Calculated properties

GeSi5N8 (space group Pm, no. 6), biaxially strained by -4.5% in the (001) plane / GFN1-xTB (tight binding) / strain energy: 49.29 meV per atom / average of the two in-plane principal stresses (tension taken as positive): -15.66 GPa
brannerite-type CdV2O6, biaxially strained by +2% in the (010) plane / PET-OMat-S (machine-learned potential) / strain energy: 3.028 meV per atom / average of the two in-plane principal stresses (tension taken as positive): 1.627 GPa
SiGe (space group P-6m2, no. 187), uniaxial [11-20] strain of +1% / GFN1-xTB (tight binding) / strain energy: 0.787 meV per atom / stress along the uniaxial loading direction (positive for tension): 1.059 GPa
In4Ga3AlN8 (space group P3m1, no. 156), biaxially strained by -1% in the (11-20) plane / MACE-MPA-0 (machine-learned potential) / strain energy: 2.102 meV per atom / average of the two in-plane principal stresses (tension taken as positive): -2.443 GPa
C, two-dimensional crystal, ΔL/L0 = +2% along the in-plane direction orthogonal to a shortest lattice vector, other dimensions clamped / GFN1-xTB (tight binding) / strain energy: 11.85 meV per atom / uniaxial stress as force per unit width (positive for tension): 7.137 N/m
HfSnSSe3 (space group P3m1, no. 156), +2% biaxial strain parallel to (0001), zero out-of-plane strain / MACE-MPA-0+D3(BJ) (machine-learned potential) / strain energy: 7.650 meV per atom / average of the two in-plane principal stresses (tension taken as positive): 2.385 GPa
InGaPAs (space group P3m1, no. 156), -2.4% biaxial strain parallel to (0001), zero out-of-plane strain / MACE-MPA-0 (machine-learned potential) / strain energy: 13.22 meV per atom / average of the two in-plane principal stresses (tension taken as positive): -3.688 GPa
Ni8SiGe7 (space group Pm, no. 6), biaxially strained by +1.6% in the (001) plane / SevenNet-0 (machine-learned potential) / strain energy: 2.507 meV per atom / average of the two in-plane principal stresses (tension taken as positive): 1.913 GPa
Cd5Zn2SSe6 (space group R3m, no. 160), biaxially strained by +3% in the (10-10) plane / Stillinger-Weber (force field) / strain energy: 15.67 meV per atom / average of the two in-plane principal stresses (tension taken as positive): 3.183 GPa
PtPdSn8 (space group C222, no. 21), uniaxial [100] strain of -1% / PET-OMat-S (machine-learned potential) / strain energy: 0.528 meV per atom / stress along the uniaxial loading direction (positive for tension): -0.665 GPa
SnGeO4 (space group Pmn21), +1% uniaxial strain along [100] / rigid-ion Morse (force field) / strain energy: 1.170 meV per atom / stress along the uniaxial loading direction (positive for tension): 3.499 GPa
Ag4ClI3 (space group P3m1, no. 156), +1.5% shear deformation between [1-100] and [0001] / PBE+D3(BJ) / strain energy: 0.112 meV per atom / shear stress τ: 0.085 GPa